| Crystal | System | Method | Remark | Result |
|---|---|---|---|---|
| a 6-atom Ir cluster on bare β-Si3N4(0001) | lowest heaped or upright form | r2SCAN+rVV10 | the surface is metastable, as it has a lower form | closest Ir···Ir contact within the cluster 2.34 Å; closest contact with a surface N atom 1.93 Å; overall charge state of the cluster from Bader charge analysis -0.93 e; Hirshfeld-partitioned net spin moment on the supported cluster 1.9 μ_B; E_adh (vs. isolated cluster at its as-adsorbed geometry, positive if bound) 18.42 eV |
| 6-atom Ir cluster on α-SiO2(101) (cristobalite) with a surface F density of 4.9 nm⁻² | energetically preferred 3D or upright adsorption geometry | r2SCAN+rVV10 | - | closest Ir···Ir contact within the cluster 2.29 Å; closest contact with a surface O atom 2.36 Å; overall charge state of the cluster from Bader charge analysis 0.08 e; Hirshfeld-partitioned net spin moment on the supported cluster 7.7 μ_B; E_adh (vs. isolated cluster at its as-adsorbed geometry, positive if bound) 0.76 eV |